First-principles data

Calculations on PtAlTaO₆ (platinum aluminum tantalum oxide) (space group No. 102) with r²SCAN yield a frequency ω of the strongest infrared-active mode of 562 1/cm, a band strength A of the most intense IR absorption of 2754 km/mol, an infrared intensity sum of 9845 km/mol and a frequency of the highest polar LO mode of 830 1/cm.
Calculations on MgCdO₂ (magnesium cadmium oxide) (space group No. 160) with r²SCAN yield a frequency ω of the strongest infrared-active mode of 378 1/cm, a band strength A of the most intense IR absorption of 822 km/mol, an infrared intensity sum of 2066 km/mol and a frequency of the highest polar LO mode of 651 1/cm.
With r2SCAN+rVV10 and r2SCAN, we obtain for K₃AsS₃ (space group No. 198) a frequency ω of the strongest infrared-active mode of 327 1/cm, a band strength A of the most intense IR absorption of 665 km/mol, an infrared intensity sum of 1288 km/mol and a frequency of the highest polar LO mode of 367 1/cm.
With r2SCAN+U and HSE06, we obtain for KFeCl₃ (potassium iron chloride) (space group No. 62) a frequency ω of the strongest infrared-active mode of 172 1/cm, a band strength A of the most intense IR absorption of 148 km/mol, an infrared intensity sum of 682 km/mol and a frequency of the highest polar LO mode of 314 1/cm.